Simulation summary

Within HSE06, monoclinic Y5InN6 (P2/m) (+0.8% biaxial strain in the (010) plane) is found to have a longest Y bond length in the first coordination shell of 2.473 Å and a strain perpendicular to the (010) plane of -0.410 %.
orthorhombic YScInN3 (Imm2) was studied in r²SCAN, where its longest Y bond length in the first coordination shell equals 2.394 Å.
Within HSE06, monoclinic Y2O3 (C2/m) (+1.5% uniaxial strain along [100]) is found to have a longest Y bond length in the first coordination shell of 2.754 Å and an average lateral strain of -0.414 %.
Within r²SCAN, monoclinic Y2Fe2CSi2 (C2/m) (at 6 GPa) is found to have a longest Y bond length in the first coordination shell of 2.532 Å and a ΔV/V of -4.063 %.
Within HSE06, monoclinic YScO4 (Cm) (at 9 GPa) is found to have a longest Y bond length in the first coordination shell of 2.331 Å and a ΔV/V of -4.637 %.
Within PBEsol, YGe3 (Cmcm) (+1.6% biaxial strain in the (010) plane) is found to have a longest Y bond length in the first coordination shell of 3.212 Å and a strain perpendicular to the (010) plane of -1.061 %.
orthorhombic Y2ScInN4 (Cmmm) was studied in r²SCAN, where its longest Y bond length in the first coordination shell equals 2.382 Å.
monoclinic Y6In2GaP3 (C2/m) (+0.5% biaxial strain in the (010) plane) was studied in r²SCAN, where its longest Y bond length in the first coordination shell equals 3.208 Å and its strain perpendicular to the (010) plane equals -0.334 %.
Within r²SCAN, triclinic LaYO4 (P1) (+3% biaxial strain in the (010) plane) is found to have a longest Y bond length in the first coordination shell of 2.507 Å and a strain perpendicular to the (010) plane of -2.312 %.
monoclinic Y3LuB4 (Cm) (-0.8% biaxial strain in the (001) plane) was studied in r²SCAN, where its longest Y bond length in the first coordination shell equals 2.712 Å and its strain perpendicular to the (001) plane equals 0.468 %.
Y2TeSeF2 (C2/m) (+1% biaxial strain in the (010) plane) was studied in r²SCAN, where its longest Y bond length in the first coordination shell equals 3.023 Å and its strain perpendicular to the (010) plane equals -0.699 %.
Within r²SCAN, orthorhombic YPb2 (Cmcm) is found to have a longest Y bond length in the first coordination shell of 3.965 Å.